Simulation summary

compound  symmetry  case  functional  remark  result
(1 0 1) GeIn2Se surface  No. 122  a half-occupied layer of In termination above Se, from the bulk band edges  hybrid DFT (HSE06)  -  CBM depth below vacuum 4.76 eV
wurtzite cadmium selenide  No. 186  H in an interstitial position, optimal growth conditions for forming the defect  r²SCAN+rVV10 with HSE06 band edges  further charges may be stable  formation energy with the Fermi level at midgap 1.47 eV
cubic K2TeCl6  Fm-3m  (311) surface, ending in Cl (out of KCl3) over KCl2 (out of KCl3) and Te  r²SCAN+rVV10  -  Δz of surface Cl (positive away from the slab center) -0.08 angstrom
ordered LiTa0.125Nb0.875O3  No. 146  neutral Nb-site vacancy, Wyck. 9b, frac. coords. 0.17 0.83 0.11, Nb-rich environment  DFT (r2SCAN)  -  E_f 13.80 eV
Ga2GeSe  I-42d  Mg on Ga's site  r²SCAN with HSE06 band edges  -  number of unpaired electrons in the 0 charge state 1; number of unpaired electrons in the -1 charge state 0.00
Ba4TiSb4  P42/nmc  interstitial H  r²SCAN+rVV10 with HSE06 band edges  -  number of unpaired electrons in the +1 charge state 0.00; number of unpaired electrons in the 0 charge state 1; number of unpaired electrons in the -1 charge state 0.00
BeTe  F-43m  Al on Be's site, in the growth that favours it most  r²SCAN with HSE06 band edges  -  formation energy with the Fermi level at midgap 0.67 eV
(1 1 0) AsEuNaS4 surface  No. 40  S termination above S and S, from the bulk band edges  hybrid DFT (HSE06)  -  IP 5.74 eV
ordered Mg0.5Zn0.5Se  No. 156  Se antisite on the Zn site  r²SCAN+rVV10 with HSE06 band edges  further charges may be stable  number of unpaired electrons in the +2 charge state 0.00; number of unpaired electrons in the +1 charge state 1; number of unpaired electrons in the 0 charge state 0.00; number of unpaired electrons in the -2 charge state 0.00
alpha-hafnium molybdate  -  native Mo interstitial  hybrid DFT (HSE06)  further charges may be stable  trap level Et − Ev (3+/2+) 3.87 eV; trap depth Ec − Et (3+/2+) 0.80 eV
LaSeF  P63/mmc  (0001) surface, ending in half a plane of Se over LaF, from the bulk band edges  DFT (r2SCAN)  -  CBM depth below vacuum 4.72 eV
Nb2InC MAX phase  P63/mmc  (0001) surface, ending in In over Nb  DFT (r2SCAN)  -  work function Φ 4.08 eV
MgZn2Se3  Cc  Zn vacancy, site 4a at 0.0 0.25 0.5  hybrid DFT (HSE06)  further charges may be stable  trap level Et − Ev (2+/0) 0.58 eV; trap depth Ec − Et (2+/0) 2.20 eV; trap level Et − Ev (0/-) 0.90 eV; trap depth Ec − Et (0/-) 1.89 eV; trap level Et − Ev (-/2-) 1.02 eV; trap depth Ec − Et (-/2-) 1.76 eV
(1 0 0) Al7Mg5O16 surface  No. 10  Mg2Al2O4 termination above 2 O and MgAl  DFT (r2SCAN)  -  work function Φ 5.63 eV
CuPt3O8  R-3m  -  r²SCAN+rVV10  -  formation energy -0.53 eV atom⁻¹
orthorhombic-I zirconia  -  O-site vacancy, 8c lattice site at (0.13, 0.71, 0.37) in reduced coordinates  r²SCAN with HSE06 band edges  further charges may be stable  trap level Et − Ev (2+/+) 3.65 eV; trap depth Ec − Et (2+/+) 1.73 eV; trap level Et − Ev (+/0) 4.14 eV; trap depth Ec − Et (+/0) 1.24 eV